Computed values

[BLYP] ditantalum pentoxide (Ta2O5) (Cmmm, #65), (010) facet, 19.5 Å slab (remark: doubtful: it includes the strain energy of another functional's geometry): surface formation energy = 0.3 J m⁻²
[DFT (PBEsol)] rock-salt tantalum(IV) carbide(001), 11.1 Å slab: surface formation energy = 1.8 J m⁻²; vs experimental value: TaC (phase not stated): mean surface energy = 1.29 J/m² (1373 K)